Computed values

Task: estimate the GGA-PBEsol result for orthorhombic-II ZrO2 (compare: structure).
Answer: band gap calculated with the PBEsol functional 2.83 eV
Experiment gives ZrO2 (phase not stated) a band gap of 5.8 eV (indirect).

Task: estimate the GGA-PBEsol result for CaSm4Ni2B6 (R-3m, rhombohedral) (compare: mixture) (remark: 4f levels left out).
Answer: band gap calculated with the PBEsol functional 0.00 eV